DFT results

* SiH<sub>2</sub>Cl<sub>2</sub>* → SiH<sub>2</sub>Cl* + Cl* on Br-precovered, Si-terminated tetragonal WSi<sub>2</sub>(112) (6.4 Br/nm²), supercell area of 1.24 nm²: RPBE//rev-vdW-DF2 (remark: the layer has a lower arrangement that the search missed; the surface itself rearranges) saddle-point energy with respect to the gaseous reactant 3.12 eV, change in transition-state energy from the clean surface, with both energies relative to the gas 2.34 eV
* the reaction Ir(CH2CHCHCH2)(Cp)* → Ir(CH2CHCHCH2)* + (Cp)* on Ir(111) precovered with 7.4 O per nm², 1.61 nm² cell: RPBE//rev-vdW-DF2 (remark: any barrier to entering the layer is left out; DFT didn't follow the whole path) saddle-point energy with respect to the gaseous reactant 1.93 eV